| compound | symmetry | case | method | remark | result |
|---|---|---|---|---|---|
| tetragonal Al4P3As | P-4m2 | under uniaxial strain of -1.6% in the [100] direction | DFT (PBEsol) | - | lowest zone-centre optic mode frequency (negative when imaginary) 90.16 cm-1; direction-averaged lattice contribution to the thermal conductivity at 300 K 40.95 W/(m K); κL (⊥ c, 300 K) 45.74 W/(m K); c-axis lattice thermal conductivity at 300 K 31.37 W/(m K); average lattice thermal conductivity of the isotopically pure crystal at 300 K 40.95 W/(m K) |
| ZnAl2SeTe3 | P1 | - | r2SCAN meta-GGA | - | lowest zone-centre optic mode frequency (negative when imaginary) 66.09 cm-1; one-third of the trace of the high-frequency dielectric tensor 6.890; isotropically averaged refractive index n(λ → ∞) 2.625 |
| tetragonal MoNa2OBr5 | I4mm | - | HSE06 hybrid DFT | not the ground state | lowest zone-centre optic mode frequency (negative when imaginary) -37.31 cm-1 |
| rhombohedral BSiPN4 | R3 | (10-10) in-plane biaxial strain of +4.5%, no out-of-plane cell relaxation | r2SCAN meta-GGA | - | lowest zone-centre optic mode frequency (negative when imaginary) 260.8 cm-1; one-third of the trace of the high-frequency dielectric tensor 3.662; isotropically averaged refractive index n(λ → ∞) 1.913 |
| Y6AlGaSe4 | C2/m | +1.5% biaxial strain in the (001) plane | DFT (PBEsol) | - | lowest zone-centre optic mode frequency (negative when imaginary) 79.10 cm-1 |
| LaZrZnCd | I4/mmm | - | r2SCAN meta-GGA | - | lowest zone-centre optic mode frequency (negative when imaginary) 45.94 cm-1 |
| hexagonal InTi4N2S | P-6m2 | - | DFT (PBEsol) | - | lowest zone-centre optic mode frequency (negative when imaginary) 81.01 cm-1; phonon-limited basal-plane resistivity at 300 K 22.44 μΩ·cm; c-axis electron-phonon resistivity at 300 K 42.92 μΩ·cm; e-ph coupling constant 0.346; 300 K electron mean free path 5.959 nm |
| orthorhombic Pt2V | Cmcm | - | MACE-MPA-0 (machine-learned potential) | - | lowest zone-centre optic mode frequency (negative when imaginary) 72.34 cm-1 |